Calculated properties

Calculations on In6N4PAs (P3m1) with PET-OMAD-S (machine-learned potential) yield a formation energy of 0.1 eV per atom.
Calculations on ordered AlAs$_{0.2}$Sb$_{0.8}$ (R3m) with DFT-PBEsol yield a formation energy of -0.1 eV per atom.
With DFT-r2SCAN, we obtain for AlGa$_{2}$PSb$_{2}$ (I$\bar{4}$m2) a formation energy of -0.3 eV per atom.
Calculations on Ga$_{5}$InP$_{6}$ (P3m1) with DFT (LDA) (remark: doubtful: it includes the strain energy of another functional's geometry) yield a formation energy of -0.3 eV per atom.
With vdW-DF-cx, we obtain for H$_{2}$Mg$_{2}$O$_{3}$ (P$\bar{3}$m1) a formation energy of -2.2 eV per atom.
With vdW-DF3-opt2, we obtain for InPt$_{2}$Ti$_{2}$Sb (I$\bar{4}$2d) a formation energy of -0.7 eV per atom.
With DFT-r2SCAN, we obtain for Cr$_{3}$VSeS$_{5}$ (P1) (remark: not the ground state) a formation energy of -1.1 eV per atom.
With WC, we obtain for AlGaZn$_{2}$Ca (Imm2) (remark: doubtful: it includes the strain energy of another functional's geometry) a formation energy of -0.3 eV per atom.
With DFT-PBEsol, we obtain for CaLaNi2As2 (P-3m1) a formation energy of -1.0 eV per atom.
With DFT-PBEsol, we obtain for Ca$_{2}$AsI (R$\bar{3}$m) a formation energy of -1.5 eV per atom.
Calculations on Pt$_{2}$ScYMg (I$\bar{4}$m2) with mBEEF (remark: doubtful: it includes the strain energy of another functional's geometry) yield a formation energy of -1.1 eV per atom.
Calculations on GaYTe$_{3}$ (Cmc2$_{1}$) with PET-OMat-S+D3(BJ) (machine-learned potential) yield a formation energy of -0.8 eV per atom.
With PET-OMAD-S (machine-learned potential), we obtain for NaLiH2S2 (C2) a formation energy of -0.7 eV per atom.
Calculations on BaLi$_{2}$O$_{2}$ (P$\bar{3}$m1) with vdW-DF-cx yield a formation energy of -2.2 eV per atom.
Calculations on Al$_{2}$GaN$_{2}$As (Cm) with PET-MAD-S 1.6 (machine-learned potential) yield a formation energy of -0.8 eV per atom.
With MACE-MPA-0+D3(BJ) (machine-learned potential), we obtain for Li4Zn4AsP3 (Cm) a formation energy of -0.5 eV per atom.
Calculations on YAcNa$_{2}$Te$_{4}$ (P2/m) with PET-OMat-S (machine-learned potential) yield a formation energy of -1.4 eV per atom.
Calculations on AlGa$_{3}$N$_{3}$Sb (R3m) with DFT-HSE06 (remark: doubtful: it includes the strain energy of another functional's geometry) yield a formation energy of -0.1 eV per atom.
Calculations on Sn$_{2}$Ag$_{2}$Sr$_{3}$P$_{4}$ (P$\bar{3}$m1) with DFT-HSE06 yield a formation energy of -0.5 eV per atom.
With DFT (LDA), we obtain for CdLiKS$_{2}$ (I$\bar{4}$m2) a formation energy of -1.2 eV per atom.
Calculations on Mn4Fe2AlPb (I4/mmm) with mBEEF (remark: doubtful) yield a formation energy of 0.1 eV per atom.
With DFT-HSE06, we obtain for AlAu$_{2}$Mg (Fm$\bar{3}$m) (remark: doubtful: it includes the strain energy of another functional's geometry) a formation energy of -0.5 eV per atom.
Calculations on GaAl4As5 (I-4m2) with DFT-r2SCAN yield a formation energy of -0.6 eV per atom.
Calculations on ordered CoSi$_{0.75}$Ge$_{1.25}$ (P$\bar{4}$3m) with DFT-r2SCAN yield a formation energy of -0.1 eV per atom.